r2SCAN meta-GGA run on orthorhombic zirconium ruthenium palladium silicide (Zr2Ru3PdSi3) in Amm2, no. 38 finished: volume = 15 Å³ per atom
HSE06 hybrid DFT run on HfPd6Zn5 in Cmmm, (010) surface, 12.0 Å film finished: calculated band gap = 0.0 eV
DFT (PBEsol) run on orthorhombic intermetallic CaCuBi in Pnma, no. 62, neutral missing Bi atom, 24-atom cell finished: largest shift of a host atom = 0.551 Å
r2SCAN meta-GGA run on Sc2BiS in R-3m, W substituting for Bi, 1 in 7 (remark: doubtful) finished: mean distance from the doped site to its 6 nearest neighbours = 2.901 Å
DFT (PBEsol) run on monoclinic intermetallic Ta16AgAu in C2/m, no. 12 finished: calculated band gap = 0.0 eV
r2SCAN meta-GGA run on LaCu2P2 in P4/nmm, (100) surface, 4.2 Å film finished: density of states within about 0.2 eV of the Fermi level = 0.457 states/eV per atom
PET-OMAD-S (machine-learned potential) run on monoclinic zirconium tungsten nitride (Zr3W3N4) in C2, no. 5, neutral missing N atom (site 1 of 2), 30-atom cell, from the pure elements finished: formation energy = 2.5 eV
HSE06 hybrid DFT run on rhombohedral intermetallic Ba5Sr2 in R-3m, no. 166, (11-20)-oriented surface, 10.2 Å film finished: work function = 2.4 eV
Stillinger-Weber (force field) run on orthorhombic CdHg2STe2 in Cmc21, no. 36 finished: volume = 31 Å³ per atom
OFR2 run on hexagonal intermetallic Pt3In in P63/mmc, no. 194, (0001)-oriented surface, 11.5 Å film (remark: doubtful: it includes the strain energy of another functional's geometry) finished: surface energy = 1.5 J/m²
r²SCAN+D3(BJ)-ATM run on Sr3Ti2RuO9 in Cmmm, Nb substituting for Ti, 1 in 4 (remark: doubtful: it includes the strain energy of another functional's geometry) finished: substitution energy = 0.7 eV
r2SCAN meta-GGA run on Ga4NPAs2 in P-4m2, Si substituting for As, 1 in 8 finished: lattice constant a = 3.755 Å, lattice constant c = 10.65 Å, mean distance from the doped site to its 4 nearest neighbours = 2.370 Å, change in volume per atom = -0.209 %
r²SCAN+D3(BJ) run on monoclinic cadmium mercury zinc sulfide (Cd4HgZn2S7) in Cm, no. 8 finished: calculated widest gap near the Fermi level = 1.437 eV, calculated gap between filled and empty levels = 1.437 eV
HSE06 hybrid DFT run on tetragonal yttrium copper selenide (Y8CuSe7) in I4/mmm, no. 139, S atom occupying a Se lattice site (site 2 of 2), 1 in 14 finished: density of states within about 0.4 eV of the Fermi level = 0.385 states/eV per atom
r²SCAN+D3(BJ) run on tetragonal Zn2SiO4 in I-42d, no. 122, Ag atom occupying a Si lattice site, 1 in 8 finished: net spin moment of the cell = 3 μB, largest spin moment on one atom = 0.758 μB
TASK run on monoclinic lanthanum tungsten oxide (La2WO6) in P21/c, no. 14, Cl atom occupying an O lattice site (site 2 of 3), 8.33% Cl finished: calculated widest gap near the Fermi level = 3.332 eV, calculated gap between filled and empty levels = 0.930 eV